Computed values

PBEsol gives D022 tantalum trialuminide (space group I4/mmm) an incompressibility of 139 GPa. PBEsol gives rock-salt tin antimonide an incompressibility of 59 GPa. PBEsol predicts that Ga3PSb2 (space group Imm2) has an incompressibility of 61 GPa. LDA predicts that Mg2TiSiO6 (space group R3) has an incompressibility of 198 GPa. PBEsol gives AlBN2 (space group P-4m2) (applied [001]–[100] shear of +3%) an incompressibility of 268 GPa. r2SCAN gives CuTaW2 (space group P4mm) an incompressibility of 251 GPa. MACE-MPA-0 (machine-learned potential) gives Ti2Mo2CN (space group I-4m2) an incompressibility of 162 GPa. PBEsol predicts that Heusler HfPd2Al (space group Fm-3m) (at 8 GPa) has an incompressibility of 210 GPa. LDA predicts that zinc-blende aluminium phosphide (space group F-43m) has an incompressibility of 90 GPa. Experimentally, AlP (F-43m) has a bulk modulus of 95 GPa. GFN1-xTB (tight binding) gives zinc-blende germanium carbide an incompressibility of 159 GPa. PET-OMAD-S (machine-learned potential) predicts that LiInSi (space group F-43m) has an incompressibility of 51 GPa. PBEsol predicts that wurtzite zinc(II) oxide ((0001) biaxial strain, ε = +1.2%) has an incompressibility of 139 GPa. Experimentally, unstrained ZnO (hexagonal, P63mc) has a bulk modulus of 143 GPa (polycrystal, 293 K). PBEsol predicts that Ca2Bi (space group I4/mmm) has an incompressibility of 34 GPa. PET-OMat-S (machine-learned potential) gives CaCP2 (space group R-3m) an incompressibility of 29 GPa. PBE gives antifluorite lithia an incompressibility of 80 GPa. Experiment gives it a bulk modulus of 90 GPa (anti-fluorite). PBEsol predicts that NiCuAl2 (space group P-6m2) has an incompressibility of 137 GPa. PET-OMat-S (machine-learned potential) predicts that K4BeSb2 (space group R-3m) has an incompressibility of 13 GPa. PBEsol gives 3R-copper indium oxide an incompressibility of 135 GPa. PET-OMAD-S (machine-learned potential) predicts that BeHgZnTe3 (space group P3m1) has an incompressibility of 47 GPa. PBEsol predicts that ordered Ge0.5Si0.5C (space group P-4m2) ([001] axis strained uniaxially by -1%) has an incompressibility of 208 GPa. PET-OMAD-S (machine-learned potential) predicts that ordered ZnS0.5Te0.5 (space group P3m1) has an incompressibility of 59 GPa. PBEsol gives AlBP2 (space group R3m) (-0.8% uniaxial strain along [0001]) an incompressibility of 111 GPa. PET-OMAD-S (machine-learned potential) gives HgCdSeTe (space group Pmm2) an incompressibility of 45 GPa. PET-OMAD-S (machine-learned potential) predicts that NiCu2 (space group Immm) has an incompressibility of 172 GPa.